Computed values

Task: estimate the DFT (r2SCAN) result for the (110) surface of BaCuSi (space group P213).
Answer: surface energy σ 0.72 J/m²

Task: estimate the DFT (r2SCAN) result for the (201) surface of Tl2TiO3 (space group Pnma).
Answer: surface energy σ 0.31 J/m²

Task: estimate the DFT (r2SCAN) result for hexagonal Co3Ga(11-20) surface (space group No. 194).
Answer: surface energy σ 1.71 J/m²

Task: estimate the DFT (r2SCAN) result for monoclinic AsCu5S7Si(20-1) surface (space group No. 4).
Answer: surface energy σ 0.33 J/m²